First-principles data

TeMoO6 (space group P4/n), lattice parameters set to WMoO6 values by SevenNet-l3i5 (machine-learned potential) -> highest zone-centre vibration of the computed cell 865.3 cm⁻¹
ordered InP0.5As0.25Sb0.25 (space group I-42m) by GFN1-xTB (tight binding) -> highest zone-centre vibration of the computed cell 335.1 cm⁻¹, energy relative to the Pmm2 order -3.776 meV/atom
Ti3MoN2 (space group C222_1) by PET-OMat-S (machine-learned potential) -> highest zone-centre vibration of the computed cell 627.1 cm⁻¹, energy relative to the Imm2 order -5.947 meV/atom
Sr2TiRuO6 (space group P4/mcc) by MACE-MPA-0 (machine-learned potential) -> highest zone-centre vibration of the computed cell 741.8 cm⁻¹, energy relative to the I4/m order 9.981 meV/atom